Calculations on CFO* dissociation to CO* + F* at the (111) surface of rhodium with r2SCAN+rVV10//rev-vdW-DF2 (remark: not checked against measurements; the slab's lower magnetic state isn't used) yield a surface reaction energy ΔE, each adsorbate in its own cell of -0.91 eV. With r2SCAN+rVV10//rev-vdW-DF2, we obtain for C₂H₅* dissociation to C₂H₄* + H* at the (111) surface of iridium (remark: not checked against measurements) a surface reaction energy ΔE, each adsorbate in its own cell of -0.38 eV. Calculations on the reaction MoO* → Mo* + O* on Mo/Si-terminated tetragonal MoSi2(110) with RPBE//rev-vdW-DF2 (remark: this method puts whole depositions too far uphill) yield a surface reaction energy ΔE, each adsorbate in its own cell of 0.27 eV. Calculations on the reaction C5H13O2Si* → C3H7* + C2H6O2Si* at a full inhibitor layer of trimethoxy(propyl)silane (bound by Si(nPr)(OMe)3 → SiC5H13O2* + CH3O*; 1.3 per nm²) on clean TiSi₂(001) with the C54 structure (1.57 nm² cell) with optB88-vdW//r2SCAN+rVV10 (remark: r2SCAN+rVV10 missed its lab check on layers' densities and losses; other bonds change too; the products may lie far above their lowest places; the slab has a lower form) yield a ΔE_rxn to the adsorbed products of 0.87 eV. Calculations on the reaction CH2CH* → C2H2* + H* on Ni/Si-terminated NiSi(010) (axes b < a < c) with rev-vdW-DF2 (remark: not checked against measurements) yield a surface reaction energy ΔE, each adsorbate in its own cell of -0.05 eV. With optB88-vdW//rev-vdW-DF2, we obtain for MoNCl₃* → MoNCl₂* + Cl* on the Mo/N-terminated β-Mo₂N(001) surface (remark: this method puts whole depositions too far uphill) a surface reaction energy ΔE, each adsorbate in its own cell of 0.15 eV. With optB88-vdW//rev-vdW-DF2, we obtain for the elementary step WCl₆* + B* → WCl₅* + BCl* on W(110) (remark: this method puts whole depositions too far uphill) a surface reaction energy ΔE, each adsorbate in its own cell of -3.22 eV. Calculations on the elementary step CH₃N(CH₃)CHC(CH₃)(O)O* + * → CH₃N(CH)CH₃* + CH₃C(O)O* on Cu(111) with rev-vdW-DF2 (remark: not checked against measurements) yield a surface reaction energy ΔE, each adsorbate in its own cell of -0.52 eV. With rev-vdW-DF2//r2SCAN+rVV10, we obtain for the reaction O-H* + HfCl4 → O-HfCl3* + HCl at a full inhibitor layer of ethanethiol (bound by EtSH + OH* → C2H5S* + H2O; 3.3 per nm²) on a-HfO₂ with a surface OH coverage of 6.7 per nm² (1.19 nm² cell) (remark: not checked against measurements; one patch of a glass that a learned potential made; the separated products may be too high) an overall reaction energy, separated reactants to separated products of -0.45 eV. Calculations on the bond-breaking step that turns adsorbed CH₃NH into adsorbed CH₃N plus hydrogen adatom on Al/Ni-terminated NiAl(110) with r2SCAN+rVV10//rev-vdW-DF2 (remark: not checked against measurements) yield a surface reaction energy ΔE, each adsorbate in its own cell of -0.35 eV. With rev-vdW-DF2, we obtain for the reaction Hf(NH)I3* → Hf(HI)NI2* on Hf/N-terminated HfN(100) (remark: this method puts whole depositions too far uphill; the program warned about an electronic state) a surface reaction energy ΔE, each adsorbate in its own cell of 3.03 eV. Calculations on the reaction CH3* + H* → CH4(g) (recombinative desorption) at the two atoms of one dimer (Si-CH3 and Si-H) on otherwise chlorine-terminated Si(001)-2×1 surface (2.36 nm² cell) with rev-vdW-DF2//r2SCAN+rVV10 (remark: not checked against measurements; the reference surface relaxed to a lower form) yield an energy of reaction including desorption of the gaseous product of 1.93 eV, a reaction energy (to the adsorbed products, before desorption) of 1.71 eV and a gaseous product desorption energy of 0.22 eV. Calculations on the reaction N-H* + MoF6 → N-MoF5* + HF (first ligand exchange) on β-Si₃N₄(0001) substrate with reactive-site densities of 6.0 NH₂/nm² and 6.0 NH/nm² (1.50 nm² cell) with HSE06-D3(BJ)//r2SCAN+rVV10 with a ωB97M-V cluster correction (remark: not checked against measurements; other bonds change too) yield a reaction energy ΔE, separated reactants → separated products of -1.17 eV, a reaction energy from separated reactants to adsorbed products, before desorption of -1.02 eV and a product desorption energy of -0.15 eV. With optB88-vdW//rev-vdW-DF2, we obtain for the elementary step CH₃CC* + O* → CH₂CC* + OH* on Mo(110) (remark: not checked against measurements) a surface reaction energy ΔE, each adsorbate in its own cell of 1.32 eV. Calculations on the reaction Pt(CH3)2(cod)* → Pt(CH2)(CH3)(cod)* + H* on Si-terminated PtSi(011) (axes b < a < c) (cod: 1,5-cyclooctadiene) with optB88-vdW//rev-vdW-DF2 (remark: this method puts whole depositions too far uphill) yield a surface reaction energy ΔE, each adsorbate in its own cell of -0.69 eV. With RPBE//r2SCAN+rVV10, we obtain for the etch step *AgBr + *Br → AgBr2(g) (the Ag is an adatom, and takes Br from the terrace) on Ag(111) with a terrace Br density of 0.9 per nm² (1.15 nm² cell) (remark: not checked against measurements) a surface reaction energy before product desorption of 0.01 eV and an E(adsorbed product, lowest form found) − E(reactant state) of -0.18 eV. With r2SCAN+rVV10, we obtain for the etch step *SnF + *O + HF(g) + H2O(g) → *SnF-F + *O-H + H2O(g) (HF splitting its H-F bond over SnF and O, with H2O as the proton's relay) on fluorine-terminated (110) face of rutile SnO₂ with 4.7 bridging and 4.7 singly coordinated F per nm² (1.29 nm² cell) (remark: not checked against measurements; other bonds change too; sensitive to the slab's thickness) an overall reaction energy at the most favorable site found, separated reactants to separated products of 0.98 eV. Calculations on Ru(OH)(a) → RuO(a) + H(a) on the (110) face of CsCl-prototype RuSi terminated by both Ru and Si with r2SCAN+rVV10//rev-vdW-DF2 (remark: this method puts whole depositions too far uphill) yield a surface reaction energy ΔE, each adsorbate in its own cell of 0.69 eV. Calculations on the reaction RuCp2 → C10H9Ru* + H* (by C-H scission; RuCp2 = bis(cyclopentadienyl)ruthenium) on clean Ru(0001) (1.01 nm² cell) with rev-vdW-DF2//r2SCAN+rVV10 (remark: not checked against measurements) yield an energy change of reaction from isolated reactants to adsorbed products of -2.27 eV. Calculations on IrH(PF₃)* dissociation into IrH* and PF₃* on the Al/Ir-terminated IrAl(110) surface with rev-vdW-DF2 (remark: this method puts whole depositions too far uphill) yield a surface reaction energy ΔE, each adsorbate in its own cell of 0.35 eV. Calculations on the reaction cyclo[CH(Si)CHCHCHCH]* → (Cp)* + Si* on Si-terminated NiSi2(111) with optB88-vdW//rev-vdW-DF2 (remark: not checked against measurements) yield a surface reaction energy ΔE, each adsorbate in its own cell of -0.24 eV. Calculations on the reaction C-H* + RuO4 → C-(RuO4·H)* on SiOCH model surface of methylated a-SiO₂ (2.8 Si-CH₃/nm², 1.4 OH/nm²) (1.45 nm² cell) with rev-vdW-DF2//r2SCAN+rVV10 (remark: not checked against measurements; one patch of a glass that a learned potential made; the slab may have a lower form) yield a ΔEr for forming the adsorbed products from the non-interacting reactants, with the surface annealed of -1.07 eV. Calculations on the Al(C₂H₅)₃F* + TiF₃* ⟶ Al(C₂H₅)₂F* + Ti(C₂H₅)F₃* step at the Al-terminated γ-TiAl (110) slab with rev-vdW-DF2 (remark: this method puts whole depositions too far uphill) yield a surface reaction energy ΔE, each adsorbate in its own cell of -0.97 eV. Calculations on the reaction Al(C2H5)2Cl* → Al(C2H5)2* + Cl* on Al-terminated Al3Ti(110) with RPBE//rev-vdW-DF2 (remark: this method puts whole depositions too far uphill) yield a surface reaction energy ΔE, each adsorbate in its own cell of -0.08 eV.